r2SCAN+rVV10 gives initially bare tetragonal SrTiO3(001), SrO-ended, after replacing 5.0 O per nm² by 2 Br each (1.21 nm² cell) (remark: a rebuilt layer, which a real surface needn't reach; from a provisional projection) an initial-state average ICOHP of the back bonds to O left unbroken, for surface Ti that gains 1 added Br neighbours of -4.44 eV and a final-state average ICOHP of the unbroken back bonds to O of surface Ti atoms having 1 added Br neighbors of -4.87 eV.
r2SCAN+rVV10 gives initially bare α-Al2O3(1-102), after replacing 8.2 O per nm² by S (surface area of 1.22 nm² per cell) (remark: a rebuilt layer, which a real surface needn't reach; from a provisional projection) a mean ICOHP in the unmodified structure for the back bonds to O that remain intact when surface Al binds 3 added S and is lifted of -6.43 eV and an ICOHP on the modified surface averaged over the intact backbonds to O neighbors of a raised surface Al bearing 3 added S of -4.41 eV.
r2SCAN+rVV10 predicts that hexagonal La2O3(0001) dosed from the pristine state to 11.6 adsorbed HCl per nm² (surface area of 1.20 nm² per cell) (remark: a rebuilt layer, which a real surface needn't reach; from a provisional projection) has a mean ICOHP in the unmodified structure for the back bonds to O that remain intact when surface La binds 4 added Cl and is lifted of -4.27 eV and an ICOHP on the modified surface averaged over the intact backbonds to O neighbors of a raised surface La bearing 4 added Cl of -3.32 eV.
r2SCAN+rVV10 predicts that initially clean rutile GeO2(110) with 5.6 adsorbed HF molecules per nm² (surface area of 1.07 nm² per cell) (remark: from a provisional projection; sensitive to the slab's thickness) has an initial-state average ICOHP of the back bonds to O left unbroken, for surface Ge that gains 1 added F neighbours of -6.25 eV and a final-state average ICOHP of the unbroken back bonds to O of surface Ge atoms having 1 added F neighbors of -5.60 eV.
r2SCAN+rVV10 predicts that initially bare α-MoO3(010), after replacing 5.4 O per nm² by S (surface area of 1.29 nm² per cell) (remark: from a provisional projection; the slab may be too thin) has an initial-state average ICOHP of the back bonds to O left unbroken, for surface Mo that gains 1 added S neighbours of -5.58 eV and a final-state average ICOHP of the unbroken back bonds to O of surface Mo atoms having 1 added S neighbors of -5.70 eV.
r2SCAN+rVV10 gives SiO2(0001) (α-quartz, 9.7 F per nm²) after adsorbing 1.4 HF per nm² (surface area of 1.44 nm² per cell) (remark: a rebuilt layer, which a real surface needn't reach; from a provisional projection) an initial-state average ICOHP of the back bonds to O left unbroken, for surface Si that gains 1 added F neighbours of -9.15 eV and a final-state average ICOHP of the unbroken back bonds to O of surface Si atoms having 1 added F neighbors of -9.26 eV.